Sn dopant on the Ge lattice site at the Shockley partial with 30° between its line and Burgers vector in germanium (Fd-3m) (Burgers vector 1/6⟨112⟩, line along ⟨110⟩, glide plane (111), core structure: glide set, with its core atoms paired along the line, one defect per 16.1 Å of line) was studied in r2SCAN (remark: this method missed its lab check in Si), where its binding energy to the dislocation (positive if they attract, charge 0) equals 0.24 eV.
Within rev-vdW-DF2, cyclo[C(C(CH2)(CH3))CHCHC(CH3)(O)CHCH](ads) + O(ads) → cyclo[C(C(CH)(CH3))CHCHC(CH3)(O)CHCH](ads) + OH(ads) on Ru(10-11) is found to have a C-H distance in the transition state (breaking bond) of 1.47 Å, a H-O distance in the transition state (forming bond) of 1.38 Å, a magnitude of the transition state's imaginary frequency (rigid slab) of 1563 cm-1, a net Bader charge on the adsorbate in the transition state of -1.80 e and a zero-point correction to the forward barrier of -0.15 eV.
Within HSE06, C on O's site next to Mg on Si's site in α-quartz SiO2 (P3221) (charge 0, spin 1, about C1 symmetry, nucleus: Si with 4 O at 1.59 to 1.69 Å, 2.75 Å from the atom with the most spin) (remark: the ground state is unsure; the isotropic part lacks core polarization) is found to have an isotropic ²⁹Si hyperfine coupling a of -24.5 MHz and an axial ²⁹Si hyperfine coupling b (A∥ = a + 2b) of -1.86 MHz.
the dissociation of CNH2* into CNH* and H* on N-terminated ε-TaN(10-11) was studied in RPBE//rev-vdW-DF2, where its activation barrier from the adsorbed reactant equals 1.20 eV.
divanadium phosphide (Pnma) (r2SCAN structure, axes b < a < c) was studied in r2SCAN, where its ballistic conductance per area (across the (001) plane) equals 0.570 ×10¹⁵ S/m², its ballistic conductance per area (across the (100) plane) equals 0.676 ×10¹⁵ S/m², its ballistic conductance per area (across the (010) plane) equals 0.580 ×10¹⁵ S/m², its ballistic conductance per area (across the (110) plane) equals 0.600 ×10¹⁵ S/m², its ballistic conductance per area (across the (101) plane) equals 0.635 ×10¹⁵ S/m² and its ballistic conductance per area (across the (011) plane) equals 0.579 ×10¹⁵ S/m².
Within optB88-vdW//rev-vdW-DF2, Mo(CH2CHCH2)4(g) + 12 HCOOH(g) → Mo(s) + 24 CO(g) + 22 H2(g) (remark: this method missed its lab check, putting depositions too far uphill) is found to have an electronic reaction energy of 27.06 eV, a reaction free energy with each gas at 1 bar (200 °C) of -0.41 eV, a reaction free energy with each gas at 1 bar (300 °C) of -4.97 eV and a reaction free energy with each gas at 1 bar (400 °C) of -9.56 eV.
Within PBE0-D3(BJ)//ωB97X-D3(BJ), gaseous HfMe(NMe2)2 (name: bis(dimethylamido)(methyl)hafnium) (remark: not checked against measurements) is found to have a vertical ionization energy of 5.78 eV, an adiabatic ionization energy of 5.56 eV, a vertical electron affinity of 0.10 eV, an adiabatic electron affinity of 0.12 eV and an anion vertical detachment energy of 0.22 eV.
Cleavage on the (310) plane of Al (Fm-3m) (cut between atomic planes 0.63 Å apart) was studied in r2SCAN+rVV10 on r2SCAN geometries (remark: not checked against measurements), where its relaxed work of separation (both faces together, in the 1×1 cell) equals 2.69 J/m², its rigid work of separation (both faces together, unrelaxed) equals 2.74 J/m² and its peak traction (in rigid separation, estimated at r2SCAN's peak opening) equals 15.4 GPa.
The reaction Mo(CO)6 → Mo(CO)5* + CO on amorphous HfO2 with 6.7 OH per nm² (1.19 nm² cell, gas at 10 Pa) was studied in transition-state theory on optB88-vdW//r2SCAN+rVV10 (remark: r2SCAN+rVV10 missed its lab check on sticking probabilities; one patch of a glass that a learned potential made), where its log10 of the net rate per site in s⁻¹, ignoring competing reactions (150 °C) equals -4.1, its log10 of the net rate per site in s⁻¹, ignoring competing reactions (250 °C) equals -3.3, its log10 of the net rate per site in s⁻¹, ignoring competing reactions (350 °C) equals -2.8 and its log10 of the net rate per site in s⁻¹, ignoring competing reactions (450 °C) equals -2.4.
Within HSE06-D3(BJ)//r2SCAN+rVV10, the reaction N-H* + MoO2Cl2 → N-MoO2Cl* + HCl at a full inhibitor layer of butylamine (bound by BuNH2 → C4H11N*; 1.7 per nm²), less one molecule per cell, on a-Si3N4 surface bearing 4.3 NH2 groups and 4.3 NH groups per nm² (1.16 nm² cell) (remark: not checked against measurements; its edge-sharing tetrahedra may be unusually reactive; one patch of a glass that a learned potential made; the slab has a lower form) is found to have a reaction energy (from the separated reactants to the separated products) of -0.86 eV.
electron-impact dissociative attachment of CoCl(CO)2 gas forming Co(CO)2 and Cl⁻ was studied in PBE0-D3(BJ)//ωB97X-D3(BJ) (remark: not checked against measurements; the double hybrid and the other functionals disagree), where its thermochemical threshold energy at 0 K equals 0.39 eV.
One Ne atom in a-Si2N2O (at one cell's lowest site, centred 2.73 Å from the nearest atom of the undisturbed glass, closest contact Ne to N 2.76 Å) was studied in r2SCAN on r2SCAN+rVV10 geometries (remark: not checked against measurements; a learned potential made the glass), where its solution energy (from the free gas, negative if bound) equals 0.04 eV.
the reaction CH2NH2* → CH2NH* + H* on Co(0001) was studied in harmonic transition-state theory on optB88-vdW//rev-vdW-DF2 (remark: the same calculation in rev-vdW-DF2 missed its lab check on barriers), where its log10 of the forward rate constant in s⁻¹ (200 °C) equals 3.6, its log10 of the forward rate constant in s⁻¹ (300 °C) equals 5.2, its log10 of the forward rate constant in s⁻¹ (400 °C) equals 6.4 and its log10 of the backward rate constant in s⁻¹ (300 °C, per site at unit coverages) equals 2.9.
An O atom (bonded to 2 In and 1 Ga at 1.91 to 2.07 Å) in amorphous InGaZnO4 (defect-free, quenched sample 5) was studied in HSE06 on r2SCAN geometries (remark: such values missed their lab check; a learned potential made the glass), where its quadrupole coupling C_Q of ¹⁷O equals 6.32 MHz.
electron-impact dissociative attachment of SnBrI2 gas forming SnI2 and Br⁻ was studied in PBE0-D3(BJ)//ωB97X-D3(BJ) (remark: not checked against measurements), where its thermochemical threshold energy at 0 K equals -1.57 eV.
tetragonal (P42/nmc) Hf0.5Zr0.5O2 with In on 12.5% of the cation sites and Nb on 12.5% of the cation sites (stress-free, one quasi-random Hf12Zr12In4Nb4O64 cell) was studied in r2SCAN+rVV10 (remark: the cell is held, and may deform if free), where its mean Born effective charge of In equals 3.64 e, its mean Born effective charge of Hf equals 5.34 e, its mean Born effective charge of Zr equals 5.42 e, its mean Born effective charge of Nb equals 6.07 e and its mean Born effective charge of O equals -2.62 e.
Within r2SCAN+rVV10, the reaction SiH3CH3(g) → SiH3* + CH3* (dissociative adsorption; SiH3 goes to the Ge atom and CH3 to the Si atom) at neighbouring atoms of two dimers in one row (bare Si and bare Ge) on 2×1-reconstructed Si(001), otherwise H-terminated (2.36 nm² cell) (remark: not checked against measurements) is found to have an adsorption energy before reaction (negative if bound) of -0.50 eV and a reaction energy (from the separated reactants to the product) of -2.32 eV.
Ti(NH3)I3 adsorbed on the N/Ti termination of TiN(100) was studied in rev-vdW-DF2 (remark: this method missed its lab check), where its formation energy (against Ti(s), HI(g), NH3(g) and H2(g)) equals -7.05 eV.
an O vacancy with added Cl near the interface of amorphous SiO2 on amorphous InGaZnO4 (2.2 Å into the amorphous InGaZnO4 from interface 1) was studied in HISS (remark: one site in one model; not checked against measurements), where its binding energy (positive if bound) relative to a free Cl atom (charge +1 before and after) equals 4.63 eV and its binding energy (positive if bound) relative to a free Cl atom (Fermi level at the CBM of amorphous InGaZnO4) equals 3.42 eV.
Vanadium at the C position in 4H-carborundum (P6_3mc) (4H polytype, quasi-cubic (k) C site, neutral, 3 unpaired electrons, V relaxed off the site, like an interstitial beside a vacancy, averaged over directions) was studied in HSE06 (partly with r2SCAN force constants) + T-matrix and Boltzmann transport (remark: the same calculation in r2SCAN missed its lab check; leaves out scattering by the defect's spin or reorientation; from a small supercell, whose images affect the defect strongly), where its threshold defect concentration (lowering the lattice thermal conductivity at 300 K by 10%) equals 2.7e+18 cm⁻³ and its threshold defect concentration (lowering the lattice thermal conductivity at 300 K by 50%) equals 4.7e+19 cm⁻³.
Within r2SCAN, interstitial F at the (101) twin boundary in C54 TiSi2 (most stable site, one solute atom per 0.80 nm², with a the shortest axis and c the longest) is found to have a shortest F-Si distance from the solute of 1.69 Å, a shortest F-Ti distance from the solute of 2.20 Å, a Bader charge of the F solute of -0.98 e and a Voronoi volume of the F solute of 11.3 Å³.
ZrO2:C (Pca2₁, C on 6.25% of cation sites) (stress-free, one quasi-random Zr30C2O64 cell, lowest unconstrained path found for polarization reversal in 32 formula units) was studied in PBEsol (remark: not checked against measurements), where its switching barrier equals 41.6 meV per formula unit.
Within r2SCAN+rVV10, the reaction B(CH3)3(g) → B(CH3)2* + CH3* (dissociative adsorption) at the two atoms of one dimer (bare Si and bare Si) on 2×1-reconstructed Si(001) with all other surface sites terminated by H (2.36 nm² cell) (remark: this method missed its lab check on barriers) is found to have an activation barrier (from the adsorbed state) of 0.07 eV, a transition-state energy (relative to the separated reactants) of -0.34 eV, a reverse barrier of 1.90 eV and an overall barrier (largest rise from any state to a later one) of 0.07 eV.
[NbOF2(OH)3]²⁻(aq) (octahedral, singlet) was studied in ωB97M-V/SMD//B3LYP-D4 with no outer waters, where its HOMO energy equals -9.987 eV, its LUMO energy (may be a diffuse state) equals 0.928 eV, its continuum solvation energy equals -894.9 kJ/mol and its dipole moment (about the center of mass) equals 4.93 D.